[transition-state theory on RPBE//r2SCAN+rVV10] single-silanol-terminated (101) surface of α-cristobalite SiO2 with a hydroxyl density of 4.9 nm⁻², etch step (*O)3SiF + H2O(g) → (*O)2SiF(OH) + *OH (H2O breaking the Si-O back bond; biaxially strained by +4%), 1.76 nm² cell (remark: r2SCAN+rVV10 missed its lab check on barriers; a higher saddle may lie on the way; the reference surface relaxed to a lower form): log10 of the rate of crossing the barrier in s⁻¹ (from the gas at 1 Torr, per free site, 25 °C) = -21.6, log10 of the rate of crossing the barrier in s⁻¹ (from the gas at 1 Torr, per free site, 250 °C) = -11.5, log10 of the rate of crossing the barrier in s⁻¹ (from the gas at 1 Torr, per free site, 600 °C) = -5.9, log10 of the rate constant of crossing the barrier in s⁻¹ (from the adsorbed state, 25 °C) = -16.6, log10 of the rate constant of crossing the barrier in s⁻¹ (from the adsorbed state, 250 °C) = -4.1, log10 of the rate constant of crossing the barrier in s⁻¹ (from the adsorbed state, 600 °C) = 2.5
[HSE06] monoclinic HfO2 (space group P21/c, no. 14), Zr-Y pair (Zr_Hf–Y_Hf), charge +1, spin 1, about C1 symmetry, nucleus: Hf with 7 O at 2.06 to 2.18 Å, 2.17 Å from the atom with the most spin (remark: the isotropic part lacks core polarization): isotropic ¹⁷⁷Hf hyperfine coupling a = -8.82 MHz, axial ¹⁷⁷Hf hyperfine coupling b (A∥ = a + 2b) = -0.34 MHz